KNi2TeSe (space group #63) by SevenNet-0 (machine-learned potential) -> highest zone-centre vibration of the computed cell 257.5 cm⁻¹
Ba3SrSn2O8 (space group #8) by HSE06 (remark: doubtful: it includes the strain energy of another functional's geometry) -> energy of mixing from Sr2SnO4 and Ba2SnO4 in the Cmce structure 9.477 meV/atom
MgScNiCu(110) slab (space group #216), 4.4 Å film by r2SCAN -> density of states within about 0.2 eV of the Fermi level 0.847 states/eV per atom
ZnMoN2(11-20) slab (space group #186), 4.3 Å film by PBEsol -> electron affinity 4.67 eV
Ta4AuSiC2 (space group P-6m2), neutral Au vacancy, 32-atom cell by TASK -> density of states within about 0.4 eV of the Fermi level 0.391 states/eV per atom
Ti3SiO(110) slab (space group #63), 11.9 Å film by r2SCAN -> work function 3.65 eV
CaIn2Ir4Sn4 (space group I-42m), (001) surface, 4.8 Å film by r2SCAN -> work function 4.63 eV
SrCuBiS3 (space group #63), Cu_Sr^{×}, 36-atom cell by HSE06 -> calculated gap between filled and empty levels 1.123 eV, net spin moment of the cell 1 μB, largest spin moment on one atom 0.389 μB
YAg2In, (110) film, about 10 Å thick by SCAN+rVV10 -> work function 3.96 eV
NbRh4Al5(110) slab (space group #123), 8.3 Å film by HSE06 (remark: doubtful: it includes the strain energy of another functional's geometry) -> surface energy 2.08 J/m2
CoS2O6F2 (space group #147), sheet, 1 layer by rVV10 -> ionization potential 6.57 eV
CrPd4 (space group #87) by r2SCAN (remark: not the ground state) -> magnetic moment 0.70 μB/atom
CaGeO3(001) slab (space group #15), 10.7 Å film by HSE06 -> calculated smallest direct gap 4.563 eV
Nb3Au2 (space group #139) by rev-vdW-DF2 -> density of states within about 0.4 eV of the Fermi level 0.669 states/eV per atom
Na2HgF4(001) slab (space group #12), 10.2 Å film by HSE06 -> mean distance to the nearest neighbour 2.231 Å, distance between the film's outermost nuclei 7.770 Å, shortest distance between two atoms 2.166 Å
Gd2S3-type Y2O3 (space group Pnma) by r2SCAN -> calculated smallest direct gap 3.300 eV [experiment: Y2O3 (Ia-3): band gap = 5.6 eV (approximate)]
Ag3I2ClBr6 (space group #12) by TASK (remark: doubtful) -> electron effective mass 0.38 m_e
Pt3Pd2(110) slab (space group #139), 5.8 Å film by HSEsol -> work function 5.62 eV
NbRhPt3, (001) film, about 8 Å thick ({110} on the underlying tetragonal axes), with Ta for the outermost Nb by r2SCAN -> work function 5.05 eV
Ca2CdO3 (space group #164) by PBEsol -> formation energy -2.42 eV/atom
Mg3Ni2In2(10-11) slab (space group #166), 11.5 Å film by HSE06 (remark: doubtful: the cells may differ in a second way, such as a distortion that only some of them made, so their differences needn't come from the stated change) -> work function 3.46 eV
InTe-I, Sn_In (4-fold site), 1 in 16 by r2SCAN -> lattice constant a 8.549 Å, lattice constant c 7.261 Å, mean distance from the doped site to its 4 nearest neighbours 2.952 Å, change in volume per atom -0.152 %
Zr2S3 (space group R-3) by AM05 -> density of states within about 0.4 eV of the Fermi level 0.456 states/eV per atom
ordered In0.5Ga0.5P(11-20) slab (space group #156), 8.0 Å film by PBEsol -> electron affinity 3.82 eV